DFT results

H–Si(100)(2×1) with one Si–H bond per dimer atom, band of the antisymmetric deformation of CH3 bonded to N (mixed with the antisymmetric deformation of CH3 bonded to C; the lower in wavenumber of 2 such; one mode per cell) at the reacting site after the step Si-H* + Hf(NEtMe)4 → Si-NEtMe* + HfH(NEtMe)3, cell area 1.2 nm² by rev-vdW-DF2 (remark: the product may have lower forms) → band position (harmonic approximation) 1422 cm^-1
cubic RuAl (Pm3̄m) by PBEsol (remark: not checked against measurements; uses lower magnetic states in which it wasn't relaxed) → Schottky defect formation energy per formula unit, non-interacting defects 5.01 eV, energy to form two complementary antisites, unbound and far apart 2.29 eV, E_FP(Ru) for a non-interacting vacancy and interstitial 7.08 eV, E_FP(Al) for a non-interacting vacancy and interstitial 8.99 eV
GeF₃⁺ + F + 2e⁻ channel in electron ionization of gaseous GeF₄ by r2SCAN-D4//ωB97X-D3(BJ) (remark: not checked against measurements) → 0 K thermochemical threshold energy 15.37 eV
cubic In₂O₃, Cu_In, In site type: 6 × O at mean 2.19 Å, spin polarization 2 μB at q = 0 and 1 μB at q = -1, metastable minimum used for q = 0 by r2SCAN (remark: such values missed their lab check) → lattice relaxation energy in charge state 0, starting from the relaxed structure of charge state -1 0.77 eV, dimensionless Huang–Rhys coupling constant S for the defect relaxing in charge state 0 from its charge -1 geometry 19, effective phonon energy ħΩ in charge state 0, along the 0/-1 configuration coordinate 33 meV, lattice relaxation energy in charge state -1, starting from the relaxed structure of charge state 0 0.82 eV, dimensionless Huang–Rhys coupling constant S for the defect relaxing in charge state -1 from its charge 0 geometry 23, effective phonon energy ħΩ in charge state -1, along the 0/-1 configuration coordinate 30 meV
free-standing (001) slab of polar orthorhombic (Pca21) ZrO₂ with 8 cation layers, [001] polar axis, adsorbate-free, equilibrium in-plane lattice, areas and face polarity taken before relaxation by HSE06 on r2SCAN+rVV10 geometries (remark: not checked against measurements) → parent bulk phase energy with the monoclinic (P21/c) bulk set to zero 62.7 meV per cation
free-standing Hf₀.₅Zr₀.₅O₂ slab (parent phase: tetragonal P42/nmc, orientation: (100), cation layers: 8), indexing cell: 3.6 × 3.6 × 5.2 Å, cation order: alternating Hf/Zr planes, H₂O coverage: 5 per 37 Å² cell on each face by r2SCAN+rVV10 (remark: not checked against measurements) → in-plane polar displacement of cations relative to anions at the film centre (magnitude) 0.028 Å, unsigned cation–anion polar displacement along the film normal at mid-thickness 0.004 Å
MoSi2 (I4/mmm), Cu migration by the vacancy mechanism, on Si's site, paired with a vacancy of Si by optB86b-vdW on r2SCAN geometries (remark: not checked against measurements; may not be converged with the cell's size; a lower, disordered structure isn't counted) → solute–vacancy binding energy (positive = attractive) -0.63 eV
cubic GaAs (F4̄3m), As_Ga substitutional defect at a 90° Shockley partial with Ga core, Burgers vector 1/6⟨112⟩, line along ⟨110⟩, glide plane (111), core structure: glide set, with the double-period reconstruction, one defect per 16.0 Å of line by r2SCAN (remark: this method missed its lab check in Si; includes the potential of a charged line, which depends on the cell) → E_b to the dislocation (E_b > 0 attractive), E_F − E_VBM = 0.21 eV 1.83 eV, E_b to the dislocation (E_b > 0 attractive), E_F − E_VBM = 0.82 eV 1.25 eV
a-TiO₂ (4.1 OH/nm²), reaction O-H* + MoO2Cl2 → O-MoO2Cl* + HCl at a full inhibitor layer of aniline (bound by aniline + OH* → C6H6N* + H2O; 2.7 per nm²), 1.46 nm² slab cell, gas phase at 10 Pa by transition-state theory on optB88-vdW//r2SCAN+rVV10 (remark: not checked against measurements; one patch of a glass that a learned potential made; with estimated vibrations) → log10(r_net / s⁻¹) per site at 250 °C, competing reactions neglected 4.2, log10(r_net / s⁻¹) per site at 400 °C, competing reactions neglected 4.2, log10(r_net / s⁻¹) per site at 550 °C, competing reactions neglected 4.1
intermediate of the gas-phase oxidative addition Ir(acac)(CO) + CH4 → IrH(acac)(CH3)(CO), singlet, with both the old and the new bonds; acac: acetylacetonate by r2SCAN-D4//ωB97X-D3(BJ) (remark: not checked against measurements) → relative enthalpy at 298 K (vs. separated reactants) -84.9 kJ/mol
cubic BAs, Be_B, chemical potentials referenced to the elemental phases by rev-vdW-DF2 with HSE06 band edges (remark: not checked against measurements) → formation energy for E_F in the middle of the band gap -0.14 eV, favoured charge state with the Fermi energy at the middle of the band gap -1 e
rhombohedral Rh₃Pb₂S₂ (R3̄m), at the r2SCAN equilibrium geometry by HSE06 + Boltzmann transport with a constant mean free path (remark: not checked against measurements) → Δρ_⊥/ρ_0 (orbital, averaged over three axes, Bλ = 100 T·nm) 1.1 %, Δρ_⊥/ρ_0 (orbital, averaged over three axes, Bλ = 1000 T·nm) 31 %, longitudinal orbital magnetoresistance Δρ/ρ at Bℓ = 100 T nm, averaged over three axes 0.74 %, longitudinal orbital magnetoresistance Δρ/ρ at Bℓ = 1000 T nm, averaged over three axes 29 %
a free-standing (111) film of 8 cation layers cut from monoclinic (P21/c) HfO2, with 4 H2O taken up on each face per 49 Å² cell by PBEsol on r2SCAN+rVV10 geometries (remark: not checked against measurements; sensitive to the arrangement of H) → absolute electrostatic potential energy difference between the vacuum regions on either side of the slab 0.00 eV
hydrogen-passivated (2×1) reconstruction of the germanium (001) surface, outside the reaction site, reaction SiH3CH3(g) → SiH2CH3* + H* (dissociative adsorption) at the two atoms of one dimer (bare Ge and bare Ge), 2.56 nm² surface cell by rev-vdW-DF2//r2SCAN+rVV10 (remark: not checked against measurements) → energy of adsorption before reaction, with negative values for bound states -0.44 eV, reaction energy relative to the separated reactants -1.36 eV
trigonal Ta₂N (P3̄1m), Si_Ta by RPBE on r2SCAN geometries (remark: not checked against measurements) → solution energy of Si relative to bulk Si and bulk Ta 2.80 eV
RhF₆/purge/AlH₃(N(CH₃)₃)/purge sequence for thermal RhAl ALD on Al/Rh-terminated RhAl(110), doses: 10 Pa for 2 s then 100 Pa for 10 s, with 5 s purges by a mean-field microkinetic model on r2SCAN+rVV10//rev-vdW-DF2 (worse than guessing on published processes) (remark: this model missed its lab check; some by-products' volatility is assumed; saturation is unsure, as dense layers rebuild the surface; no growth of RhAl, with solid C favoured; that may be false, as this functional puts deposition too far uphill; not yet steady) → net Al GPC at 100 °C 0.00 atoms/nm², net Rh GPC at 100 °C 0.00 atoms/nm²
Rh(EtCp)(chd) adsorbed on Rh(211), chd: 1,3-cyclohexadiene by optB88-vdW//rev-vdW-DF2 (remark: the same calculation in rev-vdW-DF2 missed its lab check) → adsorbate binding energy (negative = attractive) -3.56 eV, ΔE_f (vs. Rh(s), CH₄(g), H₂(g)) 10.16 eV
rutile TiO2 with 1 Mg for Ti and 1 interstitial Mg in 8 formula units, lowest arrangement found, stress-free, space group P1 by r2SCAN+rVV10 (remark: not checked against measurements) → average Ti bond length 1.913 Å, shortest bond distance involving titanium 1.793 Å, Ti effective coordination number 5.1, maximum displacement of titanium atoms from their ideal sites 0.48 Å, average Mg bond length 2.043 Å, shortest bond distance involving magnesium 1.977 Å
zincblende ZnS, Cu_Zn, most stable geometry for each charge state by r2SCAN (remark: not checked against measurements) → P_min (q = 0), lowest principal value of the elastic dipole tensor P_ij (P > 0 for expansion) -3.8 eV, intermediate principal elastic dipole component, charge 0 (sign convention: positive = expansive) -0.7 eV, largest eigenvalue of the defect force-dipole tensor at charge 0 (positive when the defect expands the lattice) -0.7 eV
CHCCCHCHC* dissociation into CCHCHC* and CHC* on O-precovered Ir(211) (5.5 O/nm²), surface cell area 1.09 nm² by harmonic transition-state theory on optB88-vdW//rev-vdW-DF2 (remark: the same calculation in rev-vdW-DF2 missed its lab check on clean surfaces' barriers; the barrier may be far too high, as the top wasn't joined to the reactant; no saddle, as the path falls straight to the products) → log10 of the forward rate coefficient in s⁻¹ at 200 °C -1.4, log10 of the forward rate coefficient in s⁻¹ at 300 °C 1.1, log10 of the forward rate coefficient in s⁻¹ at 400 °C 2.8, log10 k_b (s⁻¹ per site, unit coverages) at 300 °C -3.6
monoclinic As₂Se₃ (C2/m), Mgᵢ by DD-RSH-CAM (remark: a lower state may be missing; this method missed its lab check) → (2+/0) defect level above the top of the valence band 0.93 eV, (2+/0) defect level below the bottom of the conduction band 0.01 eV
cubic CoSi (P2₁3), freestanding 0.51 nm thick membrane with (111) surface orientation, made, thickness: 8 atomic layers, surfaces: nonequivalent, top termination: Co, cut 0.71 Å above the next Si layer by PBEsol on rescaled r2SCAN geometries (remark: this method missed its lab check on elements' work functions) → work function Φ averaged over both faces 4.89 eV
organosilicate glass (SiCOH) with CH3/Si = 1 (Si₂₂C₂₂O₃₃H₆₆ model), reaction Si-CH3 + HF → Si-F + CH4 of one molecule with one Si-CH3 bond, pre-reaction complex at one 1.85 Å Si–C bond chosen for a low-energy transition state, attacked Si bonded to 2 O and 2 C, leaving C bonded to 3 H and 1 Si at 111°, 111° and 113° to that bond by r2SCAN+rVV10 (remark: the glass is a bond-switching model) → Bader effective charge of the Si being attacked 3.04 e, Bader charge on the leaving C atom -0.73 e, partial charge (Bader) on the molecule's F -0.80 e, QTAIM charge of the transferred H atom 0.75 e
beta-Si₃N₄, Pt_Si, orientational average, Pt in an off-center position, net defect charge -4, free-carrier scattering omitted by HSE06 (partly with r2SCAN force constants) + T-matrix and Boltzmann transport (remark: the same calculation in r2SCAN missed its lab check on dopants that give free carriers; the defect's scattering is probably a little low; rough, as it's largely extrapolated to long waves; this method makes the pure crystal's conductivity far too high) → phonon thermal conductivity at 300 K and a defect density of 1 × 10²¹ cm⁻³ 12.7 W/(m K)
wurtzite GaN co-doped with Ca (16.7% of cation sites) and Ti (16.7% of cation sites), zero stress, single Ga₃₂Ca₈Ti₈N₄₈ SQS, homogeneous polarization switching via the nonpolar h-BN-like phase by r2SCAN+rVV10 → average anion displacement during polarization switching, measured against the cations 1.225 Å, mean effective charge of an anion over its switching displacement -3.04 e
tetragonal HfO₂ in P42/nmc with Gd at 6.25% and Sc at 6.25% of the cation sites and O vacancies at 3.12% of the O sites for charge neutrality, σ = 0, single SQS configuration, Hf₂₈Gd₂Sc₂O₆₂ by r2SCAN+rVV10 (remark: the tetragonal cell is distorted, and is tetragonal only on average) → average volume per cation 33.30 Å3
gas-phase reaction SbH2Cl → SbH + HCl by transition-state theory on r2SCAN-D4//ωB97M-V (remark: not checked against measurements; the program warned about an electronic state; the products need a change of spin) → base-10 logarithm of the high-pressure limiting rate constant (in s⁻¹) at 200 °C -8.4, base-10 logarithm of the high-pressure limiting rate constant (in s⁻¹) at 300 °C -4.5, base-10 logarithm of the high-pressure limiting rate constant (in s⁻¹) at 400 °C -1.8
gas-phase reaction Cr(CO)4 → Cr(CO)3 + CO by a collision-limit estimate on PBE0-D3(BJ) (remark: not checked against measurements; a ground state's spin is unsure) → upper-limit estimate of log10(k_∞ / s⁻¹) at T = 200 °C 3.4, upper-limit estimate of log10(k_∞ / s⁻¹) at T = 300 °C 6.3, upper-limit estimate of log10(k_∞ / s⁻¹) at T = 400 °C 8.3
an adlayer of (CH3)3CN on Mo(110), 1.75 nm² cell by RPBE//rev-vdW-DF2 (remark: not checked against measurements; the surface itself rearranges; a forced packing, past saturation) → E_f/adsorbate (mean) at 4.6 per nm², gas references CH₄, NH₃ and H₂ 4.29 eV, E_f/adsorbate (mean) at 5.1 per nm², gas references CH₄, NH₃ and H₂ 4.89 eV
cubic Cu (Fm3̄m), iridium on a copper site at a coherent twin boundary (CTB) on (111) by r2SCAN (remark: not checked against measurements) → ΔE_seg (site adjacent to the fault plane, nearest position, negative = segregation favored) 0.011 eV, minimum segregation energy among sites near the fault, negative if attractive -0.012 eV
zinc-blende GaP (F-43m), interstitial P, in its lowest form at each charge by HSE06 (remark: not checked against measurements) → formation enthalpy change ΔH_f of the defect (q = +1, E_F = E_VBM) at -1.5% hydrostatic volumetric strain 192 meV, formation enthalpy change ΔH_f of the defect (q = +1, E_F = E_VBM) at +1.5% hydrostatic volumetric strain -188 meV, change in defect formation energy at -2% biaxial strain in the (001) plane, most favorable orientation, charge state +1, Fermi level at the VBM 49 meV, change in defect formation energy at +2% biaxial strain in the (001) plane, most favorable orientation, charge state +1, Fermi level at the VBM -311 meV, change in defect formation energy at -1% strain under uniaxial stress along [110] for charge state +1, most favorable orientation, Fermi level at the VBM 34 meV, change in defect formation energy at +1% strain under uniaxial stress along [110] for charge state +1, most favorable orientation, Fermi level at the VBM -88 meV
adsorbate-free CoSi₂(111) cut to expose an intact Si-Co-Si sandwich layer, C atom (bonded to O and Mo, and to Co of the surface) of intact adsorbed Mo(CO)6, adsorption density 0.91 nm⁻² by RPBE ΔSCF on r2SCAN+rVV10 geometries (remark: its lab check passed, but had no case like this; at best metastable, as a reacted form is lower) → C 1s core-electron binding energy (CEBE) from E_F on a scale anchored to one measured line 285.07 eV